Calculated properties

| Crystal | Space group | Method | Estimated Eu²⁺ Stokes shift [eV] | Estimated Eu²⁺ emission bandwidth at 300 K [meV] |
|---|---|---|---|---|
| barium indium tantalate | Fm-3m | an estimate of Eu²⁺'s light (r2SCAN+U ΔSCF and a learned potential's force constants) | 0.17 | 175 |
| Sr2Lu6O11 | P1 | an estimate of Eu²⁺'s light (r2SCAN+U ΔSCF and a learned potential's force constants) | 0.35 | 239 |
| CaLu2O2F4 | P-3m1 | an estimate of Eu²⁺'s light (r2SCAN+U ΔSCF and a learned potential's force constants) | 0.18 | 172 |
| double perovskite barium yttrium tantalate | Fm-3m | an estimate of Eu²⁺'s light (r2SCAN+U ΔSCF and a learned potential's force constants) | 0.33 | 237 |